First-principles data

With DFT-PBEsol, we obtain for Ti2SiGe in Pmmm a formation enthalpy of -0.57 eV per atom.
Calculations on Al8P7Sb in R3m with MACE-MPA-0 (machine-learned potential) yield a bulk modulus K of 89 GPa.
With PBE+D3(BJ), we obtain for Pt3TeSe5 in Cm, no. 8 (-1.6% biaxial strain in the (010) plane) a mean atomic volume of 20.0 A^3/atom.
With DFT-PBEsol, we obtain for TaNbC2 in P4/mmm, no. 123 (-1.5% biaxial strain in the (110) plane) a computed band-gap energy of 0.00 eV.
With DFT-r2SCAN, we obtain for ScAlN2 in Cm (-1.5% uniaxial strain along [001]) a longest center-to-vertex distance in the Sc coordination polyhedron of 2.193 angstrom and a mean transverse normal strain of 0.468 %.
Calculations on NbWS4 in Cm, no. 8 with r2SCAN+D3(BJ) yield a shortest bond length from S to its first coordination sphere of 2.404 angstrom and a longest center-to-vertex distance in the S coordination polyhedron of 2.472 angstrom.
With AM05, we obtain for TiMoN2 in P-3m1, no. 164 (+1.5% biaxial strain in the (0001) plane) (remark: doubtful) a density of electronic states g(E) within roughly 0.2 eV on either side of the Fermi level of 0.326 states/eV per atom.
Calculations on Cd2STe in R-3m, no. 166 with DFT-PBEsol yield a density of electronic states g(E) within roughly 0.2 eV on either side of the Fermi level of 0.251 states/eV per atom and an average Fermi velocity of 5.404 10⁵ m/s.
Calculations on V3InO6 in R3, no. 146 (spins alternating (10-10) planes) with LDA+U (remark: doubtful: the run may have ended in a false, metastable or unconverged electronic or spin state) yield a largest local spin magnetic moment μ_spin of 1.882 μB.
With DFT-HSE06, we obtain for Ba2SrZr3O9 in P4/mmm a computed smallest valence-to-conduction band gap at the same k-point of 5.023 eV.
Calculations on PdS2 in Pbca (-3% uniaxial strain along [001], other dimensions held) with PBE+D3(BJ) yield a density of electronic states g(E) within roughly 0.4 eV on either side of the Fermi level of 0.245 states/eV per atom.
Calculations on PbSnCl4 in R-3m, no. 166 (-1.2% biaxial strain in the (11-20) plane) with PBE0@PBE yield a computed smallest valence-to-conduction band gap at the same k-point of 4.819 eV.
Calculations on Sr2HfZrO6 in P4/mcc with DFT-PBEsol yield a D_calc of 6.609 g/cm3, an average nearest-neighbor distance ⟨d_NN⟩ of 2.174 angstrom, a lattice parameter along the a axis of 5.726 angstrom and a length of lattice vector c of 8.290 angstrom.
Calculations on Ag5In4Sn in Cm, no. 8 (+2% biaxial strain in the (010) plane) with DFT-r2SCAN yield a mean atomic volume of 22.1 A^3/atom.
Calculations on HfSnO4 in Cmmm, no. 65 (-1% uniaxial strain along [010]) with PET-MAD-S 1.6 (machine-learned potential) yield a strain-induced change in total energy of 1.612 meV/atom and a σ_uniaxial (tensile > 0) of -4.220 GPa.
With DFT (LDA), we obtain for cubic NaTaO3 in Pm-3m (+3% biaxial strain in the (001) plane, other dimensions held) (remark: doubtful) a wavenumber of the lowest-lying optical phonon at the Brillouin zone centre (negative if imaginary) of -171.4 cm-1.